Calculated properties

a device simulation on DFT inputs gives MgZn2O3 (R3m) (thickness: 300, lifetime: 1) a current responsivity at a wavelength of 222 nm of 157 mA/W, a log10 of the photocurrent density in nA/cm² under sunlight of -6, an EQE(λ = 222 nm) of 87 % and a 50% cut-off wavelength on the long-wavelength side of the response of 268 nm.